{"compound": "hexagonal Cu₃Rh₃Ir", "space_group": "P6₃/m, No. 176", "system": "(0001)-oriented surface, 4.3 Å film", "method": "GGA-PBEsol", "WF [eV]": 5.19}
{"compound": "tetragonal In₄CuPd₅", "space_group": "P4/mmm, No. 123", "system": "(110)-oriented surface, 9.1 Å film", "method": "HSE", "WF [eV]": 4.50}
{"compound": "monoclinic Ca₂O₂Cl₃", "space_group": "C2/m, No. 12", "system": "(010)-oriented surface, 6.0 Å film", "method": "GGA-PBEsol", "WF [eV]": 5.90}
{"compound": "V5GaAl2", "system": "(100) film, about 9 Å thick ({110} on the underlying tetragonal axes)", "method": "r²SCAN", "WF [eV]": 4.53}
{"compound": "tetragonal Al₂Ni₂Co", "space_group": "I4/mmm, No. 139", "system": "(001)-oriented surface, 7.2 Å film", "method": "r2SCAN+rVV10", "WF [eV]": 4.80}
{"compound": "Nb2Ni2GeSi", "space_group": "Pmc21", "system": "(010) surface, 21.3 Å film", "method": "HSE12", "WF [eV]": 4.14}
{"compound": "ruthenium monoboride (RuB)", "system": "slab model of the (101̄0) surface, about 12 Å thick", "method": "HSEsol", "WF [eV]": 5.24}
{"compound": "cubic AlNiPdTi", "space_group": "F4̄3m, No. 216", "system": "(110)-oriented surface, 12.8 Å film", "method": "vdW-DF-cx", "WF [eV]": 4.07}
{"compound": "monoclinic Ni₈Co₄Fe", "space_group": "C2/m, No. 12", "system": "(100)-oriented surface, 11.6 Å film", "method": "DFT-LDA", "WF [eV]": 4.50}
{"compound": "FeRh5Ga4", "space_group": "P4/mmm", "system": "(110) surface, 8.4 Å film", "method": "GGA-PBEsol", "WF [eV]": 4.92}
{"compound": "rhombohedral AgW₆", "space_group": "R3̄, No. 148", "system": "(101̄0)-oriented surface, 10.3 Å film", "method": "vdW-DF-cx", "WF [eV]": 4.39}
{"compound": "tetragonal WNb", "space_group": "P4/nmm, No. 129", "system": "(001)-oriented surface, 6.5 Å film", "method": "r2SCAN+SOC", "WF [eV]": 3.88}